dried a-SiO₂ with strained, exposed Si atoms and 1.4 free OH groups per nm², N atom (bonded to 2 H and C, and to Si of the surface; donating an H bond to O) of intact adsorbed (3-aminopropyl)triethoxysilane, at a coverage of 0.69/nm²
functional: HSE06 ΔSCF on r2SCAN+rVV10 geometries
remark: its lab check passed, but had no case like this; one small patch, and a learned potential made the glass; the surface is metastable, as it has a lower form
BE(N 1s) relative to E_vac of the surface prior to adsorption (single-line experimental calibration): 407.02 eV

clean TiN(100), surface N atom (bonded to 5 Ti, and to Al of the adsorbate; 0.2 Å above the adsorbate-free surface's top heavy atom) beside intact adsorbed AlMeCl2, at a coverage of 0.86/nm²
functional: r2SCAN ΔSCF on r2SCAN+rVV10 geometries
remark: its lab check passed, but had no case like this
N 1s core-level binding energy relative to EF (calibrated against one experimental peak): 397.29 eV
binding energy offset of the nitrogen 1s photoemission peak from the substrate's own peak: 0.07 eV
initial-state component of the N 1s binding energy shift with respect to the substrate line: -0.07 eV
final-state contribution to the N 1s core-level shift relative to the substrate peak: 0.14 eV

pristine aluminum (111) substrate, N atom (in C2H6N; bonded to 2 C, and to Al of the surface) of reacted Sn(NMe2)4 (split into C6H18N3Sn (on Al) and C2H6N (on Al)), at a coverage of 0.91/nm²
functional: PBEsol ΔSCF on r2SCAN+rVV10 geometries
remark: its lab check passed, but had no case like this; other products may be lower
N 1s core-level binding energy relative to EF (calibrated against one experimental peak): 397.72 eV

am-HfO₂ with a surface OH concentration of 6.7 per nm², N atom (bonded to 2 C and Ta; one of 4 alike) of intact adsorbed Ta(NMe2)5, at a coverage of 0.84/nm²
functional: r2SCAN ΔSCF on r2SCAN+rVV10 geometries
remark: its lab check passed, but had no case like this; one small patch, and a learned potential made the glass; a bond of the surface opens
BE(N 1s) relative to E_vac of the surface prior to adsorption (single-line experimental calibration): 402.36 eV

bare β-Si3N4(0001), surface N atom (bonded to 2 Si, and to Pt of the adsorbate; 0.3 Å below the adsorbate-free surface's top heavy atom) beside reacted Pt(MeCp)Me3 (split into C9H15Pt (on N and Si) and H (on N)), coverage 0.67 per nm²
functional: r2SCAN ΔSCF on r2SCAN+rVV10 geometries
remark: its lab check passed, but had no case like this; the surface is metastable, as it has a lower form; other products may be lower
BE(N 1s) relative to E_vac of the surface prior to adsorption (single-line experimental calibration): 401.71 eV
binding energy offset of the nitrogen 1s photoemission peak from the substrate's own peak: -0.93 eV
initial-state component of the N 1s binding energy shift with respect to the substrate line: -0.64 eV
final-state contribution to the N 1s core-level shift relative to the substrate peak: -0.29 eV

pristine rhodium (111) substrate, N atom (bonded to 2 H and C, and to Rh of the surface) of intact adsorbed tBuNH2, at a coverage of 1.01/nm²
functional: RPBE ΔSCF on r2SCAN+rVV10 geometries
remark: its lab check passed, but had no case like this
N 1s core-level binding energy relative to EF (calibrated against one experimental peak): 399.56 eV

bare Ge(100) slab with p(2×2) dimer buckling, N atom (bonded to 2 N) of intact adsorbed benzotriazole, at a coverage of 0.78/nm²
functional: r2SCAN ΔSCF on r2SCAN+rVV10 geometries
remark: its lab check passed, but had no case like this; less sure, as electrons probably drifted into a level that the hole pulls down
BE(N 1s) relative to E_vac of the surface prior to adsorption (single-line experimental calibration): 405.17 eV

Si(100)-(2×1), with one OH and one H on each dimer, and every OH on the same side of the row, N atom (in a molecule with no bond to the surface; bonded to H and 2 C) of intact adsorbed imidazole, coverage 0.85 per nm²
functional: HSE06 ΔSCF on r2SCAN+rVV10 geometries
remark: the surface is metastable, as it has a lower form
BE(N 1s) relative to E_vac of the surface prior to adsorption (single-line experimental calibration): 406.21 eV

hydroxylated (0001) surface of α-Al₂O₃ with a bridging OH density of 15.3 nm⁻², N atom (in C4H13AlN; bonded to 3 C and Al) of the adsorbed product of the step O-H* + AlH3(NEtMe2) → O-AlH2(NEtMe2)* + H2, at a coverage of 0.73/nm²
functional: PBEsol ΔSCF on r2SCAN+rVV10 geometries
remark: its lab check passed, but had no case like this; the product may have lower forms
BE(N 1s) relative to E_vac of the surface prior to adsorption (single-line experimental calibration): 404.56 eV